Simulation summary

| Formula | Case | Method | Remark | Result |
|---|---|---|---|---|
| Al on Zr's site near the interface of amorphous ZrO2 on amorphous Al2O3 | 2.7 Å into the amorphous ZrO2 from interface 1, at a site bonded to 8 O | HSE06 hybrid DFT | one site in one model; a metastable level; not converged with the cell's size; this method missed its lab check | defect level (0/-1) above E_V of a-ZrO₂ 1.18 eV; thermodynamic transition level (0/-1), energy below the conduction band minimum of amorphous ZrO₂ 3.88 eV; defect level (0/-1) above E_V of a-Al₂O₃ 1.22 eV; thermodynamic transition level (0/-1), energy below the conduction band minimum of amorphous Al₂O₃ 4.22 eV |
| an O vacancy with added 2 H near the interface of amorphous ZrO2 on amorphous SiO2 | 1.2 Å into the amorphous ZrO2 from interface 1 | HISS | one site in one model; a metastable level in HSE06; the same calculation in HSE06 missed its lab check | defect level (+2/+1) above E_V of a-ZrO₂ 4.81 eV; defect level (+1/0) above E_V of a-ZrO₂ 3.23 eV |